Computed values

compound; symmetry; method; shear modulus G [GPa]; elastic modulus [GPa]
AgSn2Se3; Immm; r2SCAN+rVV10; 24; 65
Ca₂CrNbO₆; P2₁/c; DFT-r2SCAN; 104; 262